Calculated properties

formula  space group  system  functional  remark  result
BaMg2Au  Cmcm  -  PET-OMAD-S (machine-learned potential)  -  Hill shear modulus 15.01 GPa; E_Hill 38.95 GPa; Poisson's ratio (Voigt–Reuss–Hill average) 0.297; speed of sound (longitudinal, polycrystalline) 2.982 km s⁻¹; transverse sound velocity v_t of the polycrystalline aggregate 1.602 km s⁻¹; Θ_D (elastic) 177.2 K
Re2STe3  P-1  sheet, 2 layers  r²SCAN+D3(BJ)-ATM  -  ionisation energy 5.0 eV
Sr2Cu2ZrSe5  C2/m  neutral Cu monovacancy, 30-atom cell  r²SCAN+SOC  -  calculated widest band gap in the vicinity of the Fermi level 0.214 eV; calculated HOMO-LUMO energy gap ΔE_HL 0.000 eV
rhombohedral aluminium carbide  R-3m  Mn-on-Al substitution (site 2 of 2), 1 in 16  SCAN  -  net spin magnetic moment per cell 4 μ_B; maximum spin magnetic moment on a single atom 3.804 μ_B
PdSnSe3  -  Bi-on-Se substitution (next to 3 Pd) in a sheet, 1 in 12  DFT-LDA  doubtful  electron work function 5.5 eV
Sr2TeH2(100) slab  I4/mmm  12.3 Å film  HSE06 hybrid DFT  -  calculated lowest direct bandgap 0.824 eV
TaWS2Te2  P3m1  Sb-on-Te substitution (site 2 of 4), 1 in 12  r²SCAN+D3(BJ)  doubtful: the average over energy may be far from the value at the Fermi level itself, and can even change the other way  electronic DOS in a window of about ±0.4 eV centered on the Fermi energy 0.478 states/eV per atom
Cs2NbI6  Fm-3m  -  DFT-LDA  -  E_form -1.4 eV per atom
Y5HfP6(010) slab  C2/m  11.7 Å film  HSE06 hybrid DFT  -  electronic DOS in a window of about ±0.2 eV centered on the Fermi energy 0.181 states/eV per atom
BaY2Ag3  P4/mmm  (110) surface, 7.9 Å film  DFT (PBEsol)  -  surface energy 0.9 J/m2
Sc4C3  I-43d  Ti substituting for Sc, 1 in 32  r2SCAN meta-GGA  -  calculated widest band gap in the vicinity of the Fermi level 0.573 eV; calculated HOMO-LUMO energy gap ΔE_HL 0.000 eV
Sc2As  P-62m  -  HSE06 hybrid DFT  -  calculated VBM–CBM gap 0.0 eV